First-principles data

| Compound | Space group | Functional | Volume per atom [Å³ per atom] |
|---|---|---|---|
| Ba₄Bi₂O₉ | No. 194 | r²SCAN | 18.9 |
| Li4ZrNbTe2O12 | P1 | r²SCAN | 10.7 |